DFT-r2SCAN gives an O atom in an interstitial position near the boundary between monoclinic HfO2(001) and amorphous SiO2 (0.1 Å into the amorphous SiO2 from interface 2, bonded to 2 Si at charge 0, bonded to 2 Si at charge -2) (remark: one site in one model; one charge is only metastable; includes a wider rearrangement of the stack; the defect moves or rebonds away from this site; its depth differs with its charge; the same calculation in HSE06 missed its lab check) a transition level above valence band of monoclinic HfO2 (-1/-2) of -0.57 eV.